First-principles data

compound & symmetry & case & theory & work function Φ [eV] \\
\hline
(100)-oriented Zr$_{2}$Co$_{2}$Sn surface & No. 127 & d$_{slab}$ = 14.2 Å & r2SCAN meta-GGA & 3.5 \\